Computed values

With DD-PBE0 on HSE06 geometries, we obtain for Al on Si's site next to Zn on Si's site in diamond cubic Si (Fd-3m) (charge 0, spin 1/2, about Cs symmetry, nucleus: Si with 4 Si at 2.35 to 2.36 Å, 2.35 Å from the atom with the most spin, mean of 2 alike) (remark: the cell is far too small for this state) a net spin on the atom (in its Voronoi cell) of 0.024 electrons.

Calculations on the Fe<sub>Si</sub> defect in β-silicon nitride (P6<sub>3</sub>/m, No. 176) (charge 0, spin 2, about Cs symmetry, nucleus: Si with 4 N at 1.73 Å, 3.05 Å from the atom with the most spin) with PBEsol on HSE06 geometries (remark: the ground state is unsure) yield a net spin on the atom (in its Voronoi cell) of 0.016 electrons.

Calculations on Na on Hf's site in monoclinic HfO2 (P21/c) (charge -2, spin 1/2, about C1 symmetry, nucleus: Hf with 7 O at 2.03 to 2.31 Å, 2.04 Å from the atom with the most spin) with PBEsol on HSE06 geometries (remark: this charge is never the stable one) yield a net spin on the atom (in its Voronoi cell) of -0.011 electrons.

Calculations on Cr on Si's site in 4H-SiC (P63mc) (4H polytype, charge -2, spin 2, on the quasi-cubic site of Si, about C3v symmetry, nucleus: Si with 4 C at 1.83 to 1.91 Å, 3.07 Å from the atom with the most spin, mean of 3 alike) with DD-PBE0 on HSE06 geometries yield a net spin on the atom (in its Voronoi cell) of 0.009 electrons.